Calculated properties

[r²SCAN] amorphous SiO2 with a Sr overlayer (remark: a learned potential made the glass): effective work function (EWF) = 2.78 eV, metal work function after separation from the dielectric = 2.56 eV
[r2SCAN+rVV10] P-3m1 AgScSe2(10-10) on R-3m YOF(0001): interface separation energy = 0.693 J m-2, minimum interfacial distance = 2.01 Å, dipole-induced potential shift at the interface = 2.09 eV